Calculated properties

Within rev-vdW-DF2, the loss of one Cl atom from adsorbed MoO(CH₃)Cl to the Mo(110) surface, leaving MoO(CH₃)* and Cl* (remark: this method missed its lab check) is found to have a forward barrier E_a,fwd, referenced to the adsorbed reactant of 0.19 eV.

Within ωB97M-V//ωB97X-D3(BJ), the gas-phase abstraction Ni(dmap)2 + OH → Ni(CH3N(CH3)CH2C(CH3)O)(dmap) + H2O (dmap: 1-dimethylamino-2-propoxide) (remark: this method missed its lab check on transition metals' reaction enthalpies) is found to have a ΔH of reaction at 298 K of -152.1 kJ mol⁻¹, a ΔG_rxn (100 °C, 1 bar) of -170.7 kJ mol⁻¹, a ΔG_rxn (200 °C, 1 bar) of -175.0 kJ mol⁻¹, a ΔG_rxn (300 °C, 1 bar) of -179.1 kJ mol⁻¹ and a ΔG_rxn (400 °C, 1 bar) of -183.1 kJ mol⁻¹.